First-principles data

According to r²SCAN+rVV10, the reaction O-H* + MoCl5 → O-MoCl4* + HCl at a full inhibitor layer of (dimethylamino)trimethylsilane (bound by SiMe3(NMe2) + H* → SiC3H9* + C2H7N; 2.8 per nm²) on a-SiO2 with a surface OH coverage of 4.1 per nm² (slab cell with a surface area of 1.45 nm²) (remark: an unconfirmed saddle; one patch of a glass that a learned potential made; the slab has a lower form) has a Bader atomic charge of the O atom taking part in the reaction, at the transition state of -1.35 e, a Bader atomic charge of the H atom taking part in the reaction, at the transition state of 0.48 e, a Bader atomic charge of the Mo atom taking part in the reaction, at the transition state of 2.19 e and a Bader atomic charge of the Cl atom taking part in the reaction, at the transition state of -0.45 e.